First-principles data

YGaI2Cl2 (P-1) / DFT-LDA (remark: doubtful) / conduction-band effective mass 1.23 m₀
ZrTeS4 (P2/m, monoclinic), atomically thin sheet, 1L / r²SCAN+rVV10 / enthalpy of formation -0.86 eV/atom
Cd2AgInS4 (Cm, monoclinic) / HSEsol / calculated bandgap energy 1.13 eV
Li2PdI6 (P-31m), sheet, 1 layer / HSE06+D3 / calculated minimum vertical band gap 1.650 eV
alpha-NiMoO4 (C2/m), In substituting for Ni (site 2 of 2), 1 in 4 / r²SCAN+rVV10 / substitutional energy 0.23 eV
MnCoFe3Ni3 (I4mm, tetragonal) / HSE06 hybrid DFT (remark: doubtful: it includes the strain energy of another functional's geometry) / energy of mixing ΔE_mix (reference states: Mn2Fe3Ni3 and Co2Fe3Ni3, both in space group P4mm) 10.86 meV per atom
Zr3CN (R3m, rhombohedral), Mo incorporated on the Zr sublattice (next to 3 N), 1 out of 21 / MACE-MPA-0 (machine-learned potential) / substitutional energy 1.57 eV
PrAlO3 (Pm-3m) / PBEsol+U+SOC / maximum site-projected spin moment 1.860 Bohr magnetons / max. abs. orbital moment on a single atom 2.356 Bohr magnetons
HfTa2V3C6 (P4mm, tetragonal), neutral vanadium-site vacancy (site 1 of 3), 48 atoms per supercell, pure elements as reference / PET-MAD-S 1.6 (machine-learned potential) / E_f 4.23 eV
Pb2HgO2Cl2 (C2/m, monoclinic), (110) surface plane, 3.7 Å thick film / HSE03 / ionization energy 6.27 eV
BaIr (P63/mmc, hexagonal) / vdW-DF3-opt2 / density of states N(E) averaged over approximately E_F ± 0.2 eV 1.426 states/eV per atom
Ag9Cu (C2/m), (110) surface, 11.2 Å film / GGA-PBEsol / workfunction 4.31 eV
Hf3TiPt6Ni6 (Fmm2) / r2SCAN meta-GGA / mass density 15.46 g/cc / mean distance to the closest neighbouring atom 2.652 Å / cell length a 7.640 Å / cell length b 7.750 Å / unit-cell parameter c 15.28 Å / average nearest-neighbor distance around Ti (CN = 12) 2.685 Å
majindeite (Mg2Mo3O8), Sc incorporated on the Mo sublattice, 1 out of 6 / r2SCAN meta-GGA (remark: doubtful: a label or description may not fit the structure that was computed) / density of states N(E) averaged over approximately E_F ± 0.4 eV 0.157 states/eV per atom
AuInBi (P63mc, hexagonal) / HSE12s / calculated bandgap energy 0.00 eV
Sr2HfTiO6 (C2/m, monoclinic), Ta incorporated on the Ti sublattice, 1 out of 4 / WC (remark: doubtful: it includes the strain energy of another functional's geometry) / substitutional energy 1.13 eV